Relaxed structures from a DFT study of the reaction O-H* + Si2Cl6 → O-Si(SiCl3)Cl2* + HCl (first ligand exchange; SiCl3 = trichlorosilyl) on Si0.5Ge0.5(100), with OH on each dimer's Si and H on its Ge, on alternate sides of the row

They can include metastable forms and reference structures, such as a clean host or a free molecule. Learned potentials proposed many of the starting structures, and made any amorphous part.

A slab (Cl6Ge28H24O4Si30), relaxed in r2SCAN+rVV10 with the first 32 atoms held:
92
Lattice="11.0667 0 0 0 11.0667 0 0 0 27.5" pbc="T T F"
H 3.598 0.842 6.015
H 9.121 0.841 6.005
H 4.704 1.916 6.021
H 10.257 1.954 6.036
H 0.807 3.582 6.037
H 6.372 3.599 6.016
H 1.93 4.685 6.029
H 7.483 4.721 6.046
H 9.133 6.326 6.044
H 3.584 6.371 6
H 4.724 7.489 6.036
H 10.237 7.505 6.044
H 0.831 9.102 6.049
H 6.342 9.119 6.042
H 1.928 10.234 6.016
H 7.467 10.225 6.018
Ge 2.767 0 6.959
Ge 8.3 0 6.959
Si 0 2.767 6.959
Ge 5.533 2.767 6.959
Ge 2.767 5.533 6.959
Si 8.3 5.533 6.959
Si 0 8.3 6.959
Si 5.533 8.3 6.959
Si 1.383 1.383 8.343
Ge 6.917 1.383 8.343
Si 4.15 4.15 8.343
Ge 9.683 4.15 8.343
Si 1.383 6.917 8.343
Si 6.917 6.917 8.343
Ge 4.15 9.683 8.343
Ge 9.683 9.683 8.343
Si 2.726 2.81 9.675
Si 0.05 5.516 9.703
Ge 5.529 5.532 9.717
Ge 2.754 8.275 9.743
Si 8.258 8.307 9.687
Si 5.545 11.053 9.716
Ge 0.005 0.035 9.761
Ge 8.335 2.737 9.785
Ge 4.116 1.392 10.994
Ge 9.67 6.91 10.987
Si 1.372 4.136 11.133
Si 6.925 4.156 11.051
Si 1.399 9.691 11.068
Si 9.721 1.39 11.22
Ge 4.159 6.913 11.221
Ge 6.904 9.671 11.164
Si 8.263 5.551 12.33
Ge 5.537 2.78 12.384
Ge 11.065 8.31 12.393
Si 2.767 11.059 12.363
Si 0.044 2.76 12.559
Ge 2.73 5.49 12.63
Si 5.533 8.307 12.627
Ge 8.348 11.055 12.626
Si 1.458 1.3 13.826
Ge 9.63 4.24 13.789
Si 6.987 6.851 13.825
Si 4.082 9.766 13.83
Ge 6.844 1.424 13.934
Si 9.776 9.612 13.918
Ge 4.226 4.086 13.976
Ge 1.31 6.982 13.979
Si 5.014 0.425 15.113
Ge 3.276 2.162 15.147
Ge 7.788 3.336 15.127
Si 6.077 5.107 15.124
Si 10.504 6.03 15.106
Ge 8.786 7.784 15.114
Ge 2.269 8.905 15.145
Si 0.49 10.627 15.09
H 8.341 8.14 16.539
O 0.098 0.159 16.59
H 2.86 2.482 16.592
H 8.236 3.015 16.574
O 10.8 5.426 16.641
H 2.712 8.579 16.577
O 5.384 10.907 16.619
O 5.791 5.682 16.651
H 10.31 4.613 16.817
H 5.802 0.442 17.239
H 5.235 5.159 17.235
H 10.693 10.634 17.184
Cl 2.698 5.529 17.706
Cl 0.073 8.199 18.203
Cl 0.503 3.097 18.519
Si 1.288 4.907 19.047
Cl 8.804 5.896 18.99
Si 10.698 6.556 19.343
Cl 2.248 4.636 20.828
Cl 10.763 7.169 21.289

A slab (Cl6Ge28H24O4Si30), relaxed in r2SCAN+rVV10 with the first 32 atoms held:
92
Lattice="11.0667 0 0 0 11.0667 0 0 0 27.5" pbc="T T F"
H 3.598 0.842 6.015
H 9.121 0.841 6.005
H 4.704 1.916 6.021
H 10.257 1.954 6.036
H 0.807 3.582 6.037
H 6.372 3.599 6.016
H 1.93 4.685 6.029
H 7.483 4.721 6.046
H 9.133 6.326 6.044
H 3.584 6.371 6
H 4.724 7.489 6.036
H 10.237 7.505 6.044
H 0.831 9.102 6.049
H 6.342 9.119 6.042
H 1.928 10.234 6.016
H 7.467 10.225 6.018
Ge 2.767 0 6.959
Ge 8.3 0 6.959
Si 0 2.767 6.959
Ge 5.533 2.767 6.959
Ge 2.767 5.533 6.959
Si 8.3 5.533 6.959
Si 0 8.3 6.959
Si 5.533 8.3 6.959
Si 1.383 1.383 8.343
Ge 6.917 1.383 8.343
Si 4.15 4.15 8.343
Ge 9.683 4.15 8.343
Si 1.383 6.917 8.343
Si 6.917 6.917 8.343
Ge 4.15 9.683 8.343
Ge 9.683 9.683 8.343
Si 2.722 2.805 9.675
Si 0.046 5.513 9.703
Ge 5.543 5.527 9.722
Ge 2.759 8.276 9.741
Si 8.253 8.304 9.687
Si 5.544 11.05 9.717
Ge 11.066 0.05 9.757
Ge 8.335 2.74 9.789
Ge 4.112 1.386 10.994
Ge 9.654 6.897 10.988
Si 1.404 9.712 11.046
Si 1.36 4.122 11.13
Si 6.942 4.16 11.072
Si 9.718 1.399 11.229
Ge 4.173 6.915 11.213
Ge 6.903 9.668 11.167
Ge 11.045 8.344 12.334
Ge 5.536 2.774 12.374
Si 8.285 5.539 12.385
Si 2.765 11.057 12.373
Si 0.034 2.762 12.589
Ge 2.735 5.483 12.589
Si 5.541 8.302 12.639
Ge 8.338 11.061 12.627
Si 1.451 1.292 13.843
Si 4.08 9.755 13.841
Ge 6.829 1.424 13.937
Ge 4.216 4.082 13.948
Ge 9.64 4.226 13.888
Si 6.988 6.847 13.862
Ge 1.294 6.996 13.859
Si 9.777 9.612 13.897
Si 4.999 0.427 15.119
Ge 3.269 2.171 15.146
Si 6.044 5.093 15.13
Si 10.561 6.071 15.106
Ge 8.807 7.792 15.122
Ge 2.253 8.861 15.11
Si 0.498 10.591 15.085
Ge 7.757 3.319 15.168
H 8.397 8.199 16.543
O 0.124 0.045 16.616
H 2.865 2.516 16.59
H 8.147 2.959 16.614
O 0.057 5.691 16.635
H 2.637 8.478 16.551
O 5.355 10.928 16.635
O 5.662 5.638 16.651
H 0.976 5.961 16.759
H 5.838 0.446 17.224
H 5.15 5.047 17.21
H 10.78 10.467 17.199
Cl 0.152 2.851 18.199
Cl 8.469 5.678 18.382
Cl 2.493 5.241 18.511
Cl 10.91 7.967 18.819
Si 0.739 4.462 19.276
Si 10.162 6.148 19.401
Cl 1.179 3.84 21.166
Cl 9.644 6.346 21.366

A slab (Cl6Ge28H24O4Si30), relaxed in r2SCAN+rVV10 with the first 32 atoms held:
92
Lattice="11.0667 0 0 0 11.0667 0 0 0 27.5" pbc="T T F"
H 3.598 0.842 6.015
H 9.121 0.841 6.005
H 4.704 1.916 6.021
H 10.257 1.954 6.036
H 0.807 3.582 6.037
H 6.372 3.599 6.016
H 1.93 4.685 6.029
H 7.483 4.721 6.046
H 9.133 6.326 6.044
H 3.584 6.371 6
H 4.724 7.489 6.036
H 10.237 7.505 6.044
H 0.831 9.102 6.049
H 6.342 9.119 6.042
H 1.928 10.234 6.016
H 7.467 10.225 6.018
Ge 2.767 0 6.959
Ge 8.3 0 6.959
Si 0 2.767 6.959
Ge 5.533 2.767 6.959
Ge 2.767 5.533 6.959
Si 8.3 5.533 6.959
Si 0 8.3 6.959
Si 5.533 8.3 6.959
Si 1.383 1.383 8.343
Ge 6.917 1.383 8.343
Si 4.15 4.15 8.343
Ge 9.683 4.15 8.343
Si 1.383 6.917 8.343
Si 6.917 6.917 8.343
Ge 4.15 9.683 8.343
Ge 9.683 9.683 8.343
Si 2.723 2.811 9.675
Si 0.051 5.514 9.705
Ge 5.534 5.529 9.722
Ge 2.753 8.275 9.739
Si 8.26 8.302 9.686
Si 5.544 11.054 9.716
Ge 0.003 0.041 9.761
Ge 8.333 2.741 9.784
Ge 4.113 1.394 10.993
Ge 9.664 6.9 10.99
Si 1.37 4.131 11.138
Si 6.935 4.158 11.063
Si 1.4 9.695 11.06
Si 9.725 1.406 11.219
Ge 4.152 6.907 11.217
Ge 6.906 9.668 11.156
Ge 5.531 2.784 12.383
Si 8.282 5.537 12.362
Ge 11.061 8.313 12.375
Si 2.763 11.06 12.361
Ge 8.344 0.003 12.607
Si 0.045 2.766 12.58
Ge 2.727 5.484 12.635
Si 5.532 8.298 12.61
Si 1.452 1.288 13.837
Si 6.96 6.834 13.824
Si 4.091 9.76 13.81
Ge 6.842 1.426 13.923
Ge 9.652 4.237 13.86
Si 9.771 9.628 13.888
Ge 4.227 4.083 13.99
Ge 1.291 6.976 13.966
Si 5.024 0.412 15.099
Ge 3.285 2.14 15.141
Ge 7.797 3.308 15.146
Si 10.466 6.099 15.137
Ge 8.747 7.825 15.066
Ge 2.279 8.891 15.107
Si 0.494 10.578 15.079
Si 6.101 5.065 15.151
H 8.362 8.153 16.52
H 2.885 2.429 16.598
H 8.181 2.97 16.597
H 2.701 8.594 16.554
O 5.389 10.907 16.613
O 11.063 10.927 16.623
O 5.915 5.439 16.752
O 10.667 5.774 16.771
Cl 2.651 5.486 17.048
H 5.098 5.865 17.031
H 0.664 0.178 17.238
H 5.941 0.398 17.168
H 9.921 6.088 17.295
Cl 0.025 2.757 17.83
Si 1.707 5.832 18.833
Cl 0.927 7.709 18.925
Si 0.083 4.187 19.273
Cl 9.296 5.023 19.5
Cl 3.158 5.702 20.264
Cl 0.552 3.278 21.036

A slab (Cl6Ge28H24O4Si30), relaxed in r2SCAN+rVV10 with the first 32 atoms held:
92
Lattice="11.0667 0 0 0 11.0667 0 0 0 27.5" pbc="T T F"
H 3.598 0.842 6.015
H 9.121 0.841 6.006
H 4.704 1.916 6.021
H 10.257 1.954 6.036
H 0.807 3.582 6.037
H 6.372 3.599 6.017
H 1.93 4.685 6.029
H 7.483 4.721 6.046
H 9.133 6.326 6.044
H 3.584 6.371 6
H 4.724 7.488 6.036
H 10.237 7.505 6.044
H 0.831 9.102 6.049
H 6.342 9.119 6.042
H 1.928 10.234 6.017
H 7.467 10.225 6.018
Ge 2.767 0 6.959
Ge 8.3 0 6.959
Si 0 2.767 6.959
Ge 5.533 2.767 6.959
Ge 2.767 5.533 6.959
Si 8.3 5.533 6.959
Si 0 8.3 6.959
Si 5.533 8.3 6.959
Si 1.383 1.383 8.343
Ge 6.917 1.383 8.343
Si 4.15 4.15 8.343
Ge 9.683 4.15 8.343
Si 1.383 6.917 8.343
Si 6.917 6.917 8.343
Ge 4.15 9.683 8.343
Ge 9.683 9.683 8.343
Si 2.722 2.806 9.675
Si 0.047 5.514 9.703
Ge 5.543 5.527 9.72
Ge 2.758 8.275 9.741
Si 8.254 8.304 9.688
Si 5.546 11.051 9.716
Ge -0.001 0.048 9.757
Ge 8.335 2.739 9.789
Ge 4.113 1.387 10.992
Ge 9.656 6.899 10.988
Si 1.403 9.709 11.047
Si 1.361 4.124 11.131
Si 6.94 4.159 11.07
Si 9.719 1.397 11.229
Ge 4.173 6.914 11.213
Ge 6.906 9.671 11.167
Ge 11.042 8.347 12.342
Ge 5.53 2.778 12.376
Si 8.288 5.534 12.377
Si 2.769 11.053 12.367
Si 0.036 2.761 12.585
Ge 2.734 5.484 12.593
Si 5.544 8.302 12.633
Ge 8.339 11.065 12.632
Si 1.45 1.282 13.831
Si 6.988 6.84 13.846
Si 4.085 9.753 13.836
Ge 6.828 1.433 13.933
Ge 9.636 4.22 13.883
Ge 1.292 6.996 13.864
Si 9.768 9.61 13.911
Ge 4.208 4.079 13.958
Si 5.006 0.425 15.114
Ge 3.264 2.16 15.143
Si 6.03 5.097 15.13
Si 10.559 6.06 15.103
Ge 8.802 7.78 15.122
Ge 2.259 8.863 15.108
Si 0.491 10.582 15.087
Ge 7.752 3.327 15.169
H 8.376 8.169 16.544
H 2.646 8.479 16.548
H 2.843 2.488 16.587
H 8.149 2.949 16.607
O 5.518 5.55 16.642
O 0.044 5.655 16.63
O 5.374 10.925 16.629
O 0.01 10.982 16.623
H 0.954 5.941 16.776
H 6.066 6.183 17.117
H 0.634 0.414 17.159
H 5.886 0.438 17.2
Cl 11.033 2.822 18.171
Cl 8.431 5.554 18.399
Cl 2.451 5.063 18.504
Cl 10.801 7.922 18.795
Si 0.673 4.39 19.267
Si 10.124 6.103 19.407
Cl 1.062 3.701 21.144
Cl 9.597 6.289 21.37

A slab (Cl5Ge28H23O4Si30), relaxed in r2SCAN+rVV10 with the first 32 atoms held:
90
Lattice="11.0667 0 0 0 11.0667 0 0 0 27.5" pbc="T T F"
H 3.598 0.842 6.015
H 9.121 0.841 6.005
H 4.704 1.916 6.021
H 10.257 1.954 6.036
H 0.807 3.582 6.037
H 6.372 3.599 6.016
H 1.93 4.685 6.029
H 7.483 4.721 6.046
H 9.133 6.326 6.044
H 3.584 6.371 6
H 4.724 7.489 6.036
H 10.237 7.505 6.044
H 0.831 9.102 6.049
H 6.342 9.119 6.042
H 1.928 10.234 6.016
H 7.467 10.225 6.018
Ge 2.767 0 6.959
Ge 8.3 0 6.959
Si 0 2.767 6.959
Ge 5.533 2.767 6.959
Ge 2.767 5.533 6.959
Si 8.3 5.533 6.959
Si 0 8.3 6.959
Si 5.533 8.3 6.959
Si 1.383 1.383 8.343
Ge 6.917 1.383 8.343
Si 4.15 4.15 8.343
Ge 9.683 4.15 8.343
Si 1.383 6.917 8.343
Si 6.917 6.917 8.343
Ge 4.15 9.683 8.343
Ge 9.683 9.683 8.343
Si 2.725 2.809 9.674
Si 0.048 5.517 9.703
Ge 5.534 5.53 9.719
Ge 2.756 8.275 9.742
Si 8.257 8.306 9.688
Si 5.547 11.051 9.716
Ge 0.002 0.039 9.759
Ge 8.333 2.738 9.787
Ge 4.116 1.39 10.991
Ge 9.663 6.906 10.99
Si 1.369 4.134 11.13
Si 6.929 4.157 11.059
Si 1.399 9.697 11.06
Si 9.718 1.39 11.221
Ge 4.167 6.916 11.219
Ge 6.905 9.669 11.167
Ge 5.532 2.779 12.381
Si 8.271 5.543 12.351
Ge 11.055 8.325 12.377
Si 2.772 11.055 12.361
Si 0.042 2.759 12.559
Ge 2.733 5.491 12.615
Si 5.539 8.305 12.635
Ge 8.342 11.058 12.633
Si 1.455 1.292 13.815
Ge 9.63 4.218 13.819
Si 6.982 6.839 13.843
Si 4.08 9.761 13.836
Ge 6.833 1.427 13.935
Ge 1.309 6.991 13.937
Si 9.776 9.614 13.922
Ge 4.217 4.084 13.969
Si 5.005 0.427 15.119
Ge 3.263 2.166 15.144
Ge 7.779 3.324 15.147
Si 6.056 5.083 15.134
Si 10.518 6.037 15.08
Ge 8.794 7.781 15.116
Ge 2.261 8.893 15.14
Si 0.49 10.617 15.092
O 0.007 0.024 16.607
H 2.823 2.499 16.584
H 8.208 2.976 16.586
O 10.911 5.527 16.612
H 8.393 8.124 16.56
H 2.688 8.543 16.57
O 5.373 10.921 16.629
O 5.593 5.511 16.667
H 0.485 0.757 17.006
H 5.878 0.431 17.209
H 6.257 5.945 17.211
Si 10.668 5.175 18.151
Cl 11.049 3.193 18.492
Cl 8.721 5.545 18.692
Cl 2.933 6.16 18.684
Cl 0.528 8.456 18.91
Si 1.047 6.534 19.352
Cl 0.946 6.236 21.361

A slab (Cl5Ge28H23O4Si30), relaxed in r2SCAN+rVV10 with the first 32 atoms held:
90
Lattice="11.0667 0 0 0 11.0667 0 0 0 27.5" pbc="T T F"
H 3.598 0.842 6.015
H 9.121 0.841 6.005
H 4.704 1.916 6.021
H 10.257 1.954 6.036
H 0.807 3.582 6.037
H 6.372 3.599 6.016
H 1.93 4.685 6.029
H 7.483 4.721 6.046
H 9.133 6.326 6.044
H 3.584 6.371 6
H 4.724 7.489 6.036
H 10.237 7.505 6.044
H 0.831 9.102 6.049
H 6.342 9.119 6.042
H 1.928 10.234 6.016
H 7.467 10.225 6.018
Ge 2.767 0 6.959
Ge 8.3 0 6.959
Si 0 2.767 6.959
Ge 5.533 2.767 6.959
Ge 2.767 5.533 6.959
Si 8.3 5.533 6.959
Si 0 8.3 6.959
Si 5.533 8.3 6.959
Si 1.383 1.383 8.343
Ge 6.917 1.383 8.343
Si 4.15 4.15 8.343
Ge 9.683 4.15 8.343
Si 1.383 6.917 8.343
Si 6.917 6.917 8.343
Ge 4.15 9.683 8.343
Ge 9.683 9.683 8.343
Si 2.723 2.808 9.674
Si 0.047 5.517 9.704
Ge 5.536 5.53 9.719
Ge 2.757 8.275 9.742
Si 8.257 8.306 9.688
Si 5.548 11.05 9.716
Ge 0.001 0.041 9.758
Ge 8.334 2.738 9.787
Ge 4.116 1.39 10.989
Ge 9.661 6.905 10.992
Si 1.365 4.131 11.13
Si 6.931 4.158 11.061
Si 1.4 9.699 11.057
Si 9.717 1.39 11.224
Ge 4.169 6.915 11.217
Ge 6.907 9.67 11.169
Ge 5.532 2.779 12.378
Si 8.271 5.544 12.358
Ge 11.054 8.33 12.371
Si 2.77 11.056 12.358
Si 0.038 2.759 12.566
Ge 2.735 5.488 12.608
Si 5.542 8.303 12.636
Ge 8.343 11.059 12.638
Si 1.455 1.291 13.817
Ge 9.628 4.221 13.832
Si 4.082 9.762 13.831
Ge 6.83 1.43 13.938
Si 6.985 6.841 13.854
Ge 1.307 6.99 13.921
Si 9.776 9.609 13.926
Ge 4.223 4.089 13.964
Si 5 0.429 15.118
Ge 3.264 2.172 15.139
Si 6.068 5.079 15.149
Si 10.533 6.038 15.087
Ge 8.799 7.778 15.131
Ge 2.264 8.888 15.128
Si 0.491 10.613 15.092
Ge 7.778 3.32 15.163
O 0.013 0.011 16.61
H 2.828 2.503 16.581
H 8.203 2.966 16.598
O 10.984 5.532 16.604
H 8.398 8.134 16.568
H 2.699 8.524 16.556
O 5.359 10.917 16.628
O 5.755 5.462 16.73
H 5.159 6.199 16.897
H 0.509 0.725 17.023
H 5.841 0.431 17.223
Si 10.692 5.17 18.137
Cl 0.073 3.201 18.484
Cl 8.738 5.494 18.61
Cl 2.95 6.149 18.889
Cl 0.551 8.469 18.869
Si 1.006 6.552 19.39
Cl 0.777 6.304 21.395

A slab (Cl5Ge28H23O4Si30), relaxed in r2SCAN+rVV10 with the first 32 atoms held:
90
Lattice="11.0667 0 0 0 11.0667 0 0 0 27.5" pbc="T T F"
H 3.598 0.842 6.015
H 9.121 0.841 6.005
H 4.704 1.916 6.021
H 10.257 1.954 6.036
H 0.807 3.582 6.037
H 6.372 3.599 6.016
H 1.93 4.685 6.029
H 7.483 4.721 6.046
H 9.133 6.326 6.044
H 3.584 6.371 6
H 4.724 7.489 6.036
H 10.237 7.505 6.044
H 0.831 9.102 6.049
H 6.342 9.119 6.042
H 1.928 10.234 6.016
H 7.467 10.225 6.018
Ge 2.767 0 6.959
Ge 8.3 0 6.959
Si 0 2.767 6.959
Ge 5.533 2.767 6.959
Ge 2.767 5.533 6.959
Si 8.3 5.533 6.959
Si 0 8.3 6.959
Si 5.533 8.3 6.959
Si 1.383 1.383 8.343
Ge 6.917 1.383 8.343
Si 4.15 4.15 8.343
Ge 9.683 4.15 8.343
Si 1.383 6.917 8.343
Si 6.917 6.917 8.343
Ge 4.15 9.683 8.343
Ge 9.683 9.683 8.343
Si 2.725 2.81 9.675
Si 0.049 5.518 9.704
Ge 5.533 5.53 9.718
Ge 2.755 8.274 9.743
Si 8.257 8.307 9.688
Si 5.547 11.053 9.716
Ge 0.003 0.037 9.759
Ge 8.333 2.736 9.786
Ge 4.118 1.392 10.993
Ge 9.667 6.91 10.99
Si 1.372 4.137 11.132
Si 6.926 4.155 11.055
Si 1.399 9.694 11.063
Si 9.719 1.388 11.22
Ge 4.165 6.913 11.219
Ge 6.904 9.672 11.166
Si 8.272 5.542 12.339
Ge 5.531 2.783 12.387
Ge 11.057 8.323 12.389
Si 2.774 11.052 12.358
Si 0.043 2.759 12.554
Ge 2.734 5.493 12.625
Si 5.536 8.306 12.63
Ge 8.341 11.06 12.634
Si 1.457 1.292 13.807
Ge 9.628 4.218 13.806
Si 6.984 6.839 13.825
Si 4.08 9.759 13.837
Ge 6.836 1.431 13.939
Si 9.772 9.618 13.93
Ge 4.217 4.085 13.982
Ge 1.312 6.991 13.956
Si 5.009 0.424 15.115
Ge 3.265 2.156 15.142
Ge 7.785 3.331 15.148
Si 6.065 5.093 15.129
Si 10.508 6.029 15.077
Ge 8.791 7.774 15.111
Ge 2.258 8.904 15.148
Si 0.488 10.628 15.092
O 0.015 0.052 16.604
H 2.825 2.463 16.585
H 8.22 2.999 16.588
O 10.782 5.493 16.623
H 8.376 8.088 16.56
H 2.677 8.567 16.586
O 5.371 10.919 16.628
O 5.633 5.547 16.664
H 0.531 0.754 17.013
H 6.23 6.143 17.126
H 5.856 0.437 17.216
Cl 2.564 5.489 17.584
Si 0.579 5.213 17.942
Cl 0.266 3.283 18.555
Cl -0.001 8.581 18.715
Si 10.849 6.719 19.519
Cl 8.856 6.352 19.795
Cl 0.741 6.612 21.309

A slab (Cl5Ge28H23O4Si30), relaxed in r2SCAN+rVV10 with the first 32 atoms held:
90
Lattice="11.0667 0 0 0 11.0667 0 0 0 27.5" pbc="T T F"
H 3.598 0.842 6.015
H 9.121 0.841 6.006
H 4.704 1.916 6.021
H 10.257 1.954 6.036
H 0.807 3.582 6.037
H 6.372 3.599 6.017
H 1.93 4.685 6.029
H 7.483 4.721 6.046
H 9.133 6.326 6.044
H 3.584 6.371 6
H 4.724 7.488 6.036
H 10.237 7.505 6.044
H 0.831 9.102 6.049
H 6.342 9.119 6.042
H 1.928 10.234 6.017
H 7.467 10.225 6.018
Ge 2.767 0 6.959
Ge 8.3 0 6.959
Si 0 2.767 6.959
Ge 5.533 2.767 6.959
Ge 2.767 5.533 6.959
Si 8.3 5.533 6.959
Si 0 8.3 6.959
Si 5.533 8.3 6.959
Si 1.383 1.383 8.343
Ge 6.917 1.383 8.343
Si 4.15 4.15 8.343
Ge 9.683 4.15 8.343
Si 1.383 6.917 8.343
Si 6.917 6.917 8.343
Ge 4.15 9.683 8.343
Ge 9.683 9.683 8.343
Si 2.725 2.808 9.675
Si 0.049 5.517 9.704
Ge 5.535 5.53 9.719
Ge 2.755 8.274 9.741
Si 8.257 8.306 9.689
Si 5.547 11.052 9.717
Ge 0.002 0.04 9.759
Ge 8.333 2.737 9.786
Ge 4.117 1.391 10.993
Ge 9.664 6.907 10.991
Si 1.37 4.133 11.131
Si 6.929 4.156 11.059
Si 1.4 9.697 11.058
Si 9.718 1.393 11.221
Ge 4.164 6.914 11.217
Ge 6.905 9.67 11.167
Si 8.275 5.539 12.349
Ge 5.53 2.782 12.386
Ge 11.055 8.329 12.378
Si 2.773 11.051 12.359
Si 0.043 2.759 12.562
Ge 2.733 5.491 12.619
Si 5.535 8.304 12.63
Ge 8.341 11.063 12.631
Si 1.455 1.286 13.811
Ge 9.633 4.219 13.826
Si 6.976 6.835 13.83
Si 4.08 9.757 13.837
Ge 6.834 1.429 13.937
Ge 1.307 6.992 13.937
Si 9.774 9.622 13.922
Ge 4.216 4.086 13.979
Si 5.006 0.425 15.115
Ge 3.262 2.158 15.14
Si 6.062 5.084 15.137
Si 10.509 6.051 15.078
Ge 8.78 7.788 15.098
Ge 2.262 8.89 15.143
Si 0.493 10.614 15.096
Ge 7.783 3.324 15.151
H 8.368 8.115 16.543
O 0.019 0.023 16.611
H 2.819 2.467 16.581
H 8.21 2.979 16.591
O 10.861 5.552 16.63
H 2.681 8.532 16.576
O 5.369 10.922 16.628
O 5.62 5.52 16.674
H 0.563 0.689 17.044
H 5.846 0.444 17.219
H 6.291 5.959 17.208
Si 10.69 5.921 18.183
Cl 2.982 4.913 18.52
Cl 0.015 7.895 18.511
Cl 8.773 5.525 18.802
Cl 0.619 2.619 19.052
Si 1.143 4.583 19.321
Cl 1.165 4.979 21.315

A slab (Cl5Ge28H23O4Si30), relaxed in r2SCAN+rVV10 with the first 32 atoms held:
90
Lattice="11.0667 0 0 0 11.0667 0 0 0 27.5" pbc="T T F"
H 3.598 0.842 6.015
H 9.121 0.841 6.005
H 4.704 1.916 6.021
H 10.257 1.954 6.036
H 0.807 3.582 6.037
H 6.372 3.599 6.016
H 1.93 4.685 6.029
H 7.483 4.721 6.046
H 9.133 6.326 6.044
H 3.584 6.371 6
H 4.724 7.489 6.036
H 10.237 7.505 6.044
H 0.831 9.102 6.049
H 6.342 9.119 6.042
H 1.928 10.234 6.016
H 7.467 10.225 6.018
Ge 2.767 0 6.959
Ge 8.3 0 6.959
Si 0 2.767 6.959
Ge 5.533 2.767 6.959
Ge 2.767 5.533 6.959
Si 8.3 5.533 6.959
Si 0 8.3 6.959
Si 5.533 8.3 6.959
Si 1.383 1.383 8.343
Ge 6.917 1.383 8.343
Si 4.15 4.15 8.343
Ge 9.683 4.15 8.343
Si 1.383 6.917 8.343
Si 6.917 6.917 8.343
Ge 4.15 9.683 8.343
Ge 9.683 9.683 8.343
Si 2.724 2.807 9.674
Si 0.048 5.514 9.704
Ge 5.537 5.53 9.719
Ge 2.756 8.277 9.742
Si 8.256 8.304 9.687
Si 5.545 11.051 9.717
Ge 0.002 0.043 9.758
Ge 8.335 2.739 9.787
Ge 4.113 1.389 10.994
Ge 9.662 6.903 10.989
Si 1.366 4.127 11.131
Si 6.934 4.159 11.062
Si 1.402 9.704 11.057
Si 9.719 1.394 11.224
Ge 4.166 6.914 11.216
Ge 6.905 9.669 11.165
Ge 5.533 2.779 12.377
Si 8.277 5.543 12.361
Ge 11.055 8.33 12.362
Si 2.765 11.06 12.372
Si 0.041 2.757 12.575
Ge 2.736 5.483 12.606
Si 5.536 8.306 12.631
Ge 8.343 11.058 12.627
Si 1.454 1.295 13.843
Ge 9.635 4.221 13.844
Si 6.983 6.849 13.843
Si 4.083 9.761 13.838
Ge 6.832 1.424 13.93
Ge 1.307 6.986 13.909
Si 9.782 9.619 13.911
Ge 4.222 4.085 13.964
Si 5.006 0.429 15.119
Ge 7.769 3.32 15.148
Si 6.067 5.097 15.128
Si 10.522 6.064 15.08
Ge 8.792 7.793 15.109
Ge 2.267 8.87 15.125
Si 0.51 10.597 15.097
Ge 3.271 2.172 15.153
O 0.156 0.057 16.631
H 2.859 2.516 16.595
H 8.174 2.977 16.596
O 10.949 5.657 16.63
H 8.407 8.135 16.556
H 2.668 8.519 16.565
O 5.381 10.926 16.63
O 5.745 5.659 16.654
H 5.897 0.432 17.203
H 5.458 5.017 17.309
H 10.997 10.446 17.275
Si 10.737 5.098 18.113
Cl 0.054 3.101 18.179
Cl 3.044 6.076 18.595
Cl 8.834 5.452 18.764
Cl 0.675 8.281 19.302
Si 1.183 6.297 19.406
Cl 1.212 5.727 21.358
